Computed values

Within DFT (r2SCAN), Zr4MnSi (space group P4/mcc) is found to have a density ρ of 6.23 g/cm3, an energy above the convex hull of competing phases of 79 meV/atom, an atomization energy per atom of 5.49 eV per atom and a density of states at the Fermi level of 0.83 per eV per atom.
NiTh3N2 (space group Cmcm) was studied in DFT (r2SCAN), where its net magnetization equals 0.00 Bohr magnetons per atom.
Within G₀W₀@r2SCAN, calcium cyanamide (space group R-3m) is found to have a smallest direct quasiparticle gap from G0W0 on top of r2SCAN of 6.61 eV and a smallest vertical gap minus band gap by single-shot GW on r2SCAN orbitals of 0.68 eV.
YTaF8 (space group P21) was studied in HSE06+D3, where its net magnetization equals 0.00 Bohr magnetons per atom.
LaCoInO5 (space group R-3) was studied in r2SCAN+U (remark: the magnetic order is undecided), where its maximum atomic magnetic moment μ_max equals 1.15 μB.
The (111) surface of Zr4V3CrAs4 (space group Pm) was studied in DFT (r2SCAN), where its surface formation energy equals 1.87 J m-2.
Within PBEsol+DMFT at 600 K with a fixed double counting, paramagnetic, VPdGe2 (space group P21/m) (double counting: fixed, bands: pbesol, kelvin: 600) is found to have a band gap of the paramagnetic state from DMFT of 0.0 eV, a DMFT mass renormalization of 1.50, a DMFT Sommerfeld coefficient Cel/T per formula unit of 8.3 mJ/(mol K²), a maximum persistent local magnetic moment along one axis in the paramagnetic state (DMFT) of 0.66 μB and a largest unscreened (instantaneous) local moment along one axis within DMFT of 2.06 μB.
Within derived from the RPA on the spins' coupling (on r2SCAN+U's orbitals), Ba2VO4 (space group I4/mmm) is found to have a ΔE_RPA = E(FM) − E(lowest antiparallel order) of 48 meV per magnetic atom.
NiZr2O5 (space group Cc) was studied in the learned potential PET-OMATPES, at its own relaxed structure and not DFT's, where its equilibrium volume predicted by a machine-learned interatomic potential equals 10.98 Å3/atom, its ML-potential energy of formation for structures optimised with the same potential equals -2.959 eV per atom and its MLIP energy above competing phases (MLIP-relaxed structures) equals 122 meV/atom.
Within r2SCAN+U, CuMnSbO4 (space group Imma) is found to have a formation energy per atom of -1.46 eV per atom.
Within DFT (r2SCAN), Mn4Fe4C (space group I4/mmm) is found to have a mean atomic volume of 11.3 Å3/atom.
Ca2Y3Co5C5 (space group P42/mmc) was studied in DFT (r2SCAN), where its maximum atomic magnetic moment μ_max equals 1.52 μB, its magnetic polarization J equals 0.00 T, its magnitude of the spin polarization at the Fermi level equals 0.00 % and its energy gain of the FM state over the most stable alternative spin configuration equals -62.2 meV per magnetic atom.
Within DFT (r2SCAN), monoclinic Cr3S4 is found to have a shear modulus of 43 GPa and a Young's modulus of 106 GPa.
Ti5Si2O (space group P21/m) was studied in DFT (r2SCAN), where its density ρ equals 4.64 g/cm3, its energy above the convex hull of competing phases equals 74 meV/atom, its atomization energy per atom equals 5.65 eV per atom and its density of states at the Fermi level equals 0.54 per eV per atom.
Within DFT (r2SCAN), Ca3IrO6 (space group P21/c) is found to have a formation energy per atom of -2.36 eV per atom.
Li2CdSnTe4 (space group Pmn21) was studied in r2SCAN+rVV10, where its net magnetization equals 0.00 Bohr magnetons per atom.
HfFeZn2 (space group R3m) was studied in DFT (r2SCAN), where its formation energy per atom equals -0.18 eV per atom.
ZrNiAg2 (space group P21/m) was studied in DFT (r2SCAN), where its density ρ equals 8.88 g/cm3, its energy above the convex hull of competing phases equals 25 meV/atom, its atomization energy per atom equals 4.22 eV per atom and its density of states at the Fermi level equals 0.42 per eV per atom.
WTc2O6 (space group P42/mnm) (no spin) was studied in r2SCAN+U, where its calculated VBM–CBM gap equals 0.00 eV.
Within DFT (r2SCAN), the (201) surface of Fe6CoPt (space group Pm-3) is found to have a vacuum work function of 4.42 eV.
Within r2SCAN+U, MnSnO4 (space group P21/c) is found to have a formation energy per atom of -1.86 eV per atom.
cesium magnesium fluoride (space group Pm-3m) was studied in G₀W₀@r2SCAN, where its calculated Eg,dir − Eg (G0W0, no excitonic effects) equals 0.00 eV.
Within r2SCAN+DMFT at 600 K with a fixed double counting, Ta4Nb2Fe7H3 (space group R32) (double counting: fixed, bands: r2scan, kelvin: 600) is found to have a percentage of magnetic-ion-derived states at the poorer edge of the DMFT gap Eg, reported as 0 if Eg is zero or set by a wide band of 0.00 %.
Cs2ZnSn (space group Cmcm) was studied in DD-r2SCANH with spin-orbit coupling, where its Eg^dir − Eg (DD-r2SCANH) equals 0.00 eV.